At the r²SCAN+rVV10 level, bis(cyclopentadienyl)ruthenium adsorbed on clean Co(0001) (lateral cell area: 0.84 nm²) (remark: crowded by its periodic images; the adsorbed molecule has a nearly broken bond) shows a change in the cell's dipole moment on adsorption (positive if its positive end points outward) of 0.82 e Å, a change in work function on adsorption of -1.76 eV, a zero-point correction to the adsorption energy of -0.15 eV and a harmonic entropy of adsorption (250 °C, 1 bar) of -154 J/(mol K). At the r²SCAN+rVV10 level, MoCl5 adsorbed on Ru(0001) with a (2×2) overlayer of 0.25 ML O in hcp hollow sites (lateral cell area: 1.01 nm²) shows a change in the cell's dipole moment on adsorption (positive if its positive end points outward) of -0.62 e Å, a change in work function on adsorption of 1.09 eV, a zero-point correction to the adsorption energy of 0.03 eV and a harmonic entropy of adsorption (250 °C, 1 bar) of -202 J/(mol K). At the r²SCAN+rVV10 level, bis(ethylcyclopentadienyl)manganese adsorbed on methylated amorphous SiO2 (a model of SiOCH), with 2.8 Si-CH3 and 1.4 OH per nm² (1.45 nm² cell) (remark: includes a change of spin, on which the methods differ by about 1 eV; one patch of a glass that a learned potential made; the slab may have a lower form) shows a change in the cell's dipole moment on adsorption (positive if its positive end points outward) of 0.09 e Å, a zero-point correction to the adsorption energy of 0.11 eV and a harmonic entropy of adsorption (250 °C, 1 bar) of -249 J/(mol K). According to r²SCAN+rVV10, H2 adsorbed on a full inhibitor layer of hexafluoroacetylacetone (enol) (bound by Hhfac → C5HO2F6* + ½ H2; 2.8 per nm²) on clean TiN(100) (lateral cell area: 1.78 nm²) has a change in the cell's dipole moment on adsorption (positive if its positive end points outward) of -0.01 e Å, a change in work function on adsorption of 0.00 eV, a zero-point correction to the adsorption energy of 0.14 eV and a harmonic entropy of adsorption (250 °C, 1 bar) of -105 J/(mol K). At the r²SCAN+rVV10 level, H2 adsorbed on amorphous HfO2 with 6.7 OH per nm², carrying the product of O-H* + Ru(EtCp)(NC4H4) → O-Ru(EtCp)* + pyrrole (1.19 nm² cell) (remark: one patch of a glass that a learned potential made) shows a change in the cell's dipole moment on adsorption (positive if its positive end points outward) of 0.09 e Å and a zero-point correction to the adsorption energy of 0.08 eV. According to r²SCAN+rVV10, H2 adsorbed on NH$_2$/NH$_3$-terminated AlN(0001) (75%/25% of top-layer Al sites) after N-H* + MoO$_2$Br$_2$ → N-MoO$_2$Br* + HBr (lateral cell area: 1.00 nm²) (remark: the polar slab has an unscreened field; the precursor's own reaction is doubtful) has a change in the cell's dipole moment on adsorption (positive if its positive end points outward) of 0.01 e Å, a zero-point correction to the adsorption energy of 0.05 eV and a harmonic entropy of adsorption (250 °C, 1 bar) of -70 J/(mol K). According to r²SCAN+rVV10, methoxo(methyl)bis(methylcyclopentadienyl)hafnium adsorbed on OH-terminated 4H-SiC(0001) (one OH per surface Si atom) (lateral cell area: 0.98 nm²) (remark: on the hexagonally stacked one of this polytype's two terraces) has a change in the cell's dipole moment on adsorption (positive if its positive end points outward) of -0.24 e Å, a zero-point correction to the adsorption energy of 0.03 eV and a harmonic entropy of adsorption (250 °C, 1 bar) of -207 J/(mol K). According to r²SCAN+rVV10, MoCl5 adsorbed on β-Si3N4(0001) with 6.0 Cl and 6.0 NH per nm² (1.50 nm² cell) has a change in the cell's dipole moment on adsorption (positive if its positive end points outward) of -0.06 e Å, a zero-point correction to the adsorption energy of 0.01 eV and a harmonic entropy of adsorption (250 °C, 1 bar) of -165 J/(mol K). According to r²SCAN+rVV10, Si3H8 adsorbed on Cl/Si(100)-(2×1) at one Cl per dimer atom (lateral cell area: 1.18 nm²) has a change in the cell's dipole moment on adsorption (positive if its positive end points outward) of -0.04 e Å, a zero-point correction to the adsorption energy of 0.02 eV and a harmonic entropy of adsorption (250 °C, 1 bar) of -151 J/(mol K). According to r²SCAN+rVV10, H2O adsorbed on a full inhibitor layer of acetic acid (bound by AcOH → C2H3O2* + ½ H2; 7.2 per nm²) on bare Pt(111) (1.67 nm² cell) (remark: includes a rearrangement of the surface) has a change in the cell's dipole moment on adsorption (positive if its positive end points outward) of -0.18 e Å, a change in work function on adsorption of 0.19 eV, a zero-point correction to the adsorption energy of 0.11 eV and a harmonic entropy of adsorption (250 °C, 1 bar) of -144 J/(mol K). At the r²SCAN+rVV10 level, bis(ethylcyclopentadienyl)ruthenium adsorbed on θ-TaN(0001) with a complete NH layer occupying the sites of the next N layer (lateral cell area: 0.89 nm²) (remark: a structure isn't fully relaxed; crowded by its periodic images) shows a change in the cell's dipole moment on adsorption (positive if its positive end points outward) of 0.00 e Å, a change in work function on adsorption of 0.02 eV, a zero-point correction to the adsorption energy of 0.01 eV and a harmonic entropy of adsorption (250 °C, 1 bar) of -185 J/(mol K). According to r²SCAN+rVV10, PH3 adsorbed on Si$_{0.5}$Ge$_{0.5}$(100)(2×1) at 1 ML Cl coverage (one Cl on each dimer atom) (lateral cell area: 1.22 nm²) (remark: one random arrangement of the alloy) has a change in the cell's dipole moment on adsorption (positive if its positive end points outward) of 0.00 e Å and a zero-point correction to the adsorption energy of 0.02 eV.